{"compound": "CdCoP4O12", "space_group": "C2/c", "method": "r2SCAN+U", "first-neighbor distance r(P–O) [Å]": 1.47, "first-neighbor distance r(Co–O) [Å]": 2.05, "first-neighbor distance r(Cd–O) [Å]": 2.20}
{"compound": "cubic TaNi₃S₄", "space_group": "P4̄3m, No. 215", "method": "r2SCAN", "first-neighbor distance r(Ta–S) [Å]": 2.30, "first-neighbor distance r(Ni–S) [Å]": 2.31}
{"compound": "orthorhombic Y₃Co₂Si₇", "space_group": "Amm2, No. 38", "method": "r2SCAN", "first-neighbor distance r(Co–Si) [Å]": 2.22, "nearest-neighbour spacing d(Si–Si) [Å]": 2.45, "first-neighbor distance r(Y–Si) [Å]": 2.88}
{"compound": "orthorhombic Cd₃SeS₂", "space_group": "Fdd2, No. 43", "method": "r2SCAN+rVV10", "first-neighbor distance r(Cd–S) [Å]": 2.53, "first-neighbor distance r(Cd–Se) [Å]": 2.63}
{"compound": "Pu2(CN2)3", "space_group": "C2/m", "method": "r2SCAN", "first-neighbor distance r(C–N) [Å]": 1.21, "first-neighbor distance r(Pu–N) [Å]": 2.42}
{"compound": "Pd3GeSe", "space_group": "Pmc21", "method": "r2SCAN", "first-neighbor distance r(Pd–Ge) [Å]": 2.42, "first-neighbor distance r(Pd–Se) [Å]": 2.51}
{"compound": "SrNiGeN", "space_group": "P4/nmm", "method": "r2SCAN", "first-neighbor distance r(Ge–N) [Å]": 1.81, "first-neighbor distance r(Ni–Ge) [Å]": 2.37, "first-neighbor distance r(Sr–N) [Å]": 2.58}
{"compound": "tetragonal Mg₅AgAu₂In₂", "space_group": "P4/mbm, No. 127", "method": "r2SCAN", "first-neighbor distance r(Mg–Au) [Å]": 2.70, "first-neighbor distance r(Mg–Ag) [Å]": 2.83, "first-neighbor distance r(Au–In) [Å]": 2.90}
{"compound": "monoclinic Pb₂CuNpO₈", "space_group": "C2/m, No. 12", "method": "r2SCAN", "first-neighbor distance r(Np–O) [Å]": 1.88, "first-neighbor distance r(Cu–O) [Å]": 1.90, "first-neighbor distance r(Pb–O) [Å]": 2.16}
{"compound": "trigonal Y₃Rh₂Ir", "space_group": "P3̄m1, No. 164", "method": "r2SCAN", "first-neighbor distance r(Y–Ir) [Å]": 2.95, "first-neighbor distance r(Y–Rh) [Å]": 2.95}
{"compound": "orthorhombic Cs₂RbMgCl₅", "space_group": "Immm, No. 71", "method": "r2SCAN+rVV10", "first-neighbor distance r(Mg–Cl) [Å]": 2.46, "first-neighbor distance r(Cs–Cl) [Å]": 3.38, "first-neighbor distance r(Rb–Cl) [Å]": 3.57}
{"compound": "LaCu2Ga2", "space_group": "I4/mmm", "method": "r2SCAN", "first-neighbor distance r(Cu–Ga) [Å]": 2.47, "first-neighbor distance r(La–Cu) [Å]": 3.27}
{"compound": "hexagonal LiPt₃B", "space_group": "P6̄2m, No. 189", "method": "r2SCAN", "first-neighbor distance r(Pt–B) [Å]": 2.14, "nearest-neighbour spacing d(Li–Li) [Å]": 2.78}
{"compound": "tetragonal NbVAl₂", "space_group": "P4/mmm, No. 123", "method": "r2SCAN", "nearest-neighbour spacing d(Al–Al) [Å]": 2.75, "first-neighbor distance r(Nb–V) [Å]": 2.75}
{"compound": "rhombohedral Nb₄MoSe₁₀", "space_group": "R3m, No. 160", "method": "r2SCAN+rVV10", "first-neighbor distance r(Mo–Se) [Å]": 2.56, "first-neighbor distance r(Nb–Se) [Å]": 2.60}
{"compound": "orthorhombic Mg₅Rh₂Pd", "space_group": "Pbam, No. 55", "method": "r2SCAN", "first-neighbor distance r(Mg–Pd) [Å]": 2.61, "first-neighbor distance r(Mg–Rh) [Å]": 2.72}
{"compound": "monoclinic KCr₅O₈", "space_group": "C2/m, No. 12", "method": "r2SCAN+U", "first-neighbor distance r(Cr–O) [Å]": 1.93, "first-neighbor distance r(K–O) [Å]": 2.82}
{"compound": "tetragonal Ti₂VPdN", "space_group": "P4/mmm, No. 123", "method": "r2SCAN", "first-neighbor distance r(V–N) [Å]": 1.95, "first-neighbor distance r(Ti–N) [Å]": 2.06, "first-neighbor distance r(Ti–Pd) [Å]": 2.84}
{"compound": "monoclinic Zr₄Mo₂Ga₃C₃", "space_group": "C2/c, No. 15", "method": "r2SCAN", "first-neighbor distance r(Mo–C) [Å]": 2.11, "first-neighbor distance r(Zr–C) [Å]": 2.29, "nearest-neighbour spacing d(Ga–Ga) [Å]": 2.67}
{"compound": "hexagonal YMg₅", "space_group": "P6̄2m, No. 189", "method": "r2SCAN", "nearest-neighbour spacing d(Mg–Mg) [Å]": 3.12, "first-neighbor distance r(Y–Mg) [Å]": 3.33}
{"compound": "tetragonal La₃Rh₂B₂P₃", "space_group": "I4/mmm, No. 139", "method": "r2SCAN", "first-neighbor distance r(B–P) [Å]": 1.98, "first-neighbor distance r(Rh–B) [Å]": 2.23, "first-neighbor distance r(La–P) [Å]": 2.91}
{"compound": "K2WF6", "space_group": "C2/m", "method": "r2SCAN+U", "first-neighbor distance r(W–F) [Å]": 1.96, "first-neighbor distance r(K–F) [Å]": 2.75}
{"compound": "triclinic Li₂AgZnF₆", "space_group": "P1, No. 1", "method": "r2SCAN", "first-neighbor distance r(Li–F) [Å]": 1.86, "first-neighbor distance r(Zn–F) [Å]": 1.98, "first-neighbor distance r(Ag–F) [Å]": 2.09}
{"compound": "monoclinic ZnIrCl₆", "space_group": "C2, No. 5", "method": "r2SCAN+rVV10", "first-neighbor distance r(Ir–Cl) [Å]": 2.32, "first-neighbor distance r(Zn–Cl) [Å]": 2.43}
{"compound": "monoclinic Rb₂KPuF₆", "space_group": "C2/m, No. 12", "method": "r2SCAN", "first-neighbor distance r(Pu–F) [Å]": 2.27, "first-neighbor distance r(K–F) [Å]": 2.59, "first-neighbor distance r(Rb–F) [Å]": 2.78}
{"compound": "stannite Ag₂ZnSnTe₄", "method": "r2SCAN+rVV10", "first-neighbor distance r(Zn–Te) [Å]": 2.66, "first-neighbor distance r(Ag–Te) [Å]": 2.75, "first-neighbor distance r(Sn–Te) [Å]": 2.79}
{"compound": "monoclinic CsAgMn₂Cl₆", "space_group": "C2/c, No. 15", "method": "r2SCAN+U+rVV10", "first-neighbor distance r(Mn–Cl) [Å]": 2.43, "first-neighbor distance r(Ag–Cl) [Å]": 2.62, "first-neighbor distance r(Cs–Cl) [Å]": 3.43}
{"compound": "Cs2UW3O12", "space_group": "P2/m", "method": "r2SCAN+U", "first-neighbor distance r(W–O) [Å]": 1.85, "first-neighbor distance r(U–O) [Å]": 2.14, "first-neighbor distance r(Cs–O) [Å]": 3.27}
{"compound": "trigonal LiCaUBr₆", "space_group": "P3̄1c, No. 163", "method": "r2SCAN+U", "first-neighbor distance r(Li–Br) [Å]": 2.78, "first-neighbor distance r(Ca–Br) [Å]": 2.92, "first-neighbor distance r(U–Br) [Å]": 2.92}
{"compound": "monoclinic K₂Al(CO₃)(PO₄)", "space_group": "P2₁/m, No. 11", "method": "r2SCAN", "first-neighbor distance r(C–O) [Å]": 1.23, "first-neighbor distance r(P–O) [Å]": 1.54, "first-neighbor distance r(Al–O) [Å]": 1.84, "first-neighbor distance r(K–O) [Å]": 2.47}
{"compound": "AuSn2Sb", "space_group": "R3m", "method": "r2SCAN+rVV10", "first-neighbor distance r(Au–Sn) [Å]": 2.81, "first-neighbor distance r(Sn–Sb) [Å]": 3.04}
{"compound": "Ba3As4", "space_group": "Fdd2", "method": "r2SCAN+rVV10", "nearest-neighbour spacing d(As–As) [Å]": 2.46, "first-neighbor distance r(Ba–As) [Å]": 3.27}